First-principles data

Q: What does r²SCAN give for In$_{2}$Ga$_{2}$Te$_{3}$S$_{3}$ [Cm] (remark: doubtful: it includes the strain energy of another functional's geometry)?
A: The energy relative to the composition-weighted average of InGaS$_{3}$ and InGaTe$_{3}$ in their Cmc21 forms is 66.49 meV/atom.